WC predicts that Cs2 I5 O1 Ta1 (I4mm) has a hole effective mass (harmonic mean over directions) of 0.905 mₑ.
DFT-PBEsol predicts that Al3 Ga1 P2 Sb2 (Amm2) (-2% uniaxial strain along [001]) has a hole effective mass (harmonic mean over directions) of 0.212 mₑ, an E(ε) − E(0) of 2.036 meV/atom and an axial stress under uniaxial loading (tensile positive) of -1.305 GPa.
DFT-PBEsol gives Cd2Zn3S3Se2 (R3m) a hole effective mass (harmonic mean over directions) of 0.294 mₑ.
DFT (LDA) predicts that Pb1 S2 Se2 Zn3 (Pmm2) has a hole effective mass (harmonic mean over directions) of 0.327 mₑ.
MS2 gives Pb3 Sn1 Te4 (C2/m) (+0.5% biaxial strain in the (001) plane) (remark: doubtful) a hole effective mass (harmonic mean over directions) of 0.093 mₑ.
DFT-r2SCAN predicts that Al5 As4 In2 P3 (R3m) (at 0.5 GPa) has a hole effective mass (harmonic mean over directions) of 0.311 mₑ.
DFT-r2SCAN gives H8 Si1 Sr2 (C2/m) a hole effective mass (harmonic mean over directions) of 2.275 mₑ.
HSE06+D3(BJ) gives C5H8F4N2O (C2/c) (-0.75% biaxial strain in the (001) plane) (remark: doubtful) a hole effective mass (harmonic mean over directions) of 8.755 mₑ.
DFT-r2SCAN predicts that PbAg2GeO4 (I222) has a hole effective mass (harmonic mean over directions) of 0.920 mₑ and a median of the energy distribution of optical transitions of 5.515 eV.
TPSS predicts that Pb3 S2 Te1 (Immm) has a hole effective mass (harmonic mean over directions) of 0.126 mₑ.
DFT-PBEsol gives Mg6 Se1 Te5 (C2/m) (-3.6% uniaxial strain along [010]) (remark: doubtful: the gap is so narrow that the bands may be inverted) a hole effective mass (harmonic mean over directions) of 0.294 mₑ.
DFT-HSE06 predicts that Ba2I3Br (P-3m1) has a hole effective mass (harmonic mean over directions) of 0.774 mₑ.
r²SCAN+rVV10 gives S1 Se1 Sn1 Zn1 (P3m1) (+2% biaxial strain in the (0001) plane) a hole effective mass (harmonic mean over directions) of 0.397 mₑ, an E(ε) − E(0) of 6.922 meV/atom and a mean in-plane stress σ∥ (positive = tensile) of 2.138 GPa.
rMS-RPBEl predicts that La2 Nb2 O9 Sr1 (I4/mmm) has a hole effective mass (harmonic mean over directions) of 2.401 mₑ.
DFT-r2SCAN predicts that Ge1 Hg1 Na2 S4 (I-42m) has a hole effective mass (harmonic mean over directions) of 1.500 mₑ.
BEEF-vdW gives AgHgPS4 (I-4) a hole effective mass (harmonic mean over directions) of 0.727 mₑ.
GLLB-SC gives Br1 F3 Pd1 Tl2 (Amm2) a hole effective mass (harmonic mean over directions) of 1.357 mₑ.
DFT-PBEsol predicts that Hg3 Mg5 S7 Se1 (P3m1) has a hole effective mass (harmonic mean over directions) of 0.346 mₑ.
r²SCAN+D3(BJ) predicts that Br3 C1 F3 Ge1 (C2/m) (at 3 GPa) (remark: doubtful) has a hole effective mass (harmonic mean over directions) of 1.551 mₑ.
DFT-HSE06 predicts that Cu3 K2 P2 Rb1 (R-3m) (+1.5% uniaxial strain along [11-20]) (remark: doubtful) has a hole effective mass (harmonic mean over directions) of 0.879 mₑ.
DFT-r2SCAN gives O6 P1 Sb1 Zn2 (Cmcm) (remark: doubtful) a hole effective mass (harmonic mean over directions) of 1.441 mₑ.
GAM predicts that Li1 Nb1 Ru1 Si1 (F-43m) (remark: doubtful: the gap is so narrow that the bands may be inverted) has a hole effective mass (harmonic mean over directions) of 0.617 mₑ.
mBJ gives M'-LuTaO4 (P2/c) (+2% biaxial strain in the (100) plane, other dimensions held) (remark: doubtful) a hole effective mass (harmonic mean over directions) of 2.490 mₑ.
DFT-PBEsol gives Cd1 Hg1 S4 Zn2 (Ama2) a hole effective mass (harmonic mean over directions) of 0.271 mₑ and an energy per atom referenced to the I-4 atomic arrangement of 13.39 meV/atom.